First-principles data

Calculations on Hf substituting for Sn in AgCuZnSnSe4 in I-4 (1 in 4) with MACE-MPA-0 (machine-learned potential) yield a substitution energy of -1.9 eV.